α-AlF3 in R-3c, O on F's site; HSE06; nearest-neighbour O–Al distance, charge state +1 2.03 Å; magnitude of the O displacement from its lattice site for defect charge +1 0.12 Å; nearest-neighbour O–Al distance, charge state 0 1.86 Å; magnitude of the O displacement from its lattice site for defect charge 0 0.08 Å; nearest-neighbour O–Al distance, charge state -1 1.68 Å; magnitude of the O displacement from its lattice site for defect charge -1 0.10 Å